DFT results

r2SCAN+rVV10 run on otherwise unpassivated Si(001)-2×1 surface, band of the wag of SiH2 bonded to Ge and Si (one mode per cell) at the reacting site before the step SiH2* → SiH* + H* (bridging neighbouring atoms of two dimers in one row (Si and Ge)), A_cell = 2.4 nm² finished: harmonic wavenumber = 646 cm-1, harmonic wavenumber with D in place of H = 485 cm-1
DFT-PBEsol run on hydroxylated (101) face of α-cristobalite SiO₂ with 4.9 OH nm⁻² present as single silanols, band of the Hf-O stretch of OH bonded to Hf (the higher in wavenumber of 2 such; one mode per cell) at the reacting site after the step Hf-O-H* + SiCl4 → Hf-O-SiCl3* + HCl (earlier: HfCl4 binds at O-H and loses Cl as HCl, then H2O replaces the grafted group's Cl with OH, releasing HCl (three times)), A_cell = 1.6 nm² (remark: such values missed their lab check in r2SCAN+rVV10; the product may have lower forms) finished: harmonic wavenumber = 624 cm-1